DFT results

Within PET-OMat-S (machine-learned potential), HfZr3O8 in I-42m (ε_biax = +0.75% in the (100) plane) is found to have an E_strain of 1.451 meV atom⁻¹ and a direction-averaged in-plane stress σ_ip (positive for tension) of 2.636 GPa. Ge4SeTe3 in Pmc21 (ε_biax = +1.5% in the (001) plane) was studied in r²SCAN+rVV10, where its E_strain equals 3.576 meV atom⁻¹ and its direction-averaged in-plane stress σ_ip (positive for tension) equals 1.500 GPa. C7H7ClO4 in P-1 (+4.5% (010) biaxial strain, out-of-plane dimension fixed) was studied in PET-OMat-S+D3(BJ) (machine-learned potential), where its E_strain equals 2.973 meV atom⁻¹ and its direction-averaged in-plane stress σ_ip (positive for tension) equals 0.799 GPa. Hg8SeTe7 in Pmm2 (+1.2% biaxial strain in the (001) plane) was studied in r2SCAN meta-GGA, where its E_strain equals 0.934 meV atom⁻¹ and its direction-averaged in-plane stress σ_ip (positive for tension) equals 0.386 GPa. D023 Pd3In (+0.5% strain applied along the [001] axis) was studied in DFT (PBEsol), where its E_strain equals 0.072 meV atom⁻¹ and its stress along the uniaxial loading direction (positive for tension) equals 0.342 GPa. CsTcF6 in R-3m (ε_biax = -1.5% in the (0001) plane) was studied in PET-OMat-S (machine-learned potential), where its E_strain equals 0.613 meV atom⁻¹ and its direction-averaged in-plane stress σ_ip (positive for tension) equals -0.376 GPa. Within MACE-MPA-0 (machine-learned potential), ZnSe in P42/mnm (+1.5% biaxial strain in the (100) plane, other dimensions held) is found to have an E_strain of 4.079 meV atom⁻¹ and a direction-averaged in-plane stress σ_ip (positive for tension) of 1.699 GPa. Within MEAM (force field), Co5Al6 in Immm (+0.8% uniaxial strain along [100]) is found to have an E_strain of 0.627 meV atom⁻¹ and a stress along the uniaxial loading direction (positive for tension) of 1.997 GPa.